First-principles data

Q: What does HSE06 give for the (110) surface of orthorhombic Ag2 Bi1 Sb1 Se4 (#74) (film 5.7 angstroms in thickness)?
A: The mean nearest-neighbour distance is 2.634 Å, the slab thickness d between the centres of the outermost atoms is 4.082 Å and the separation of the closest pair of atoms is 2.590 Å.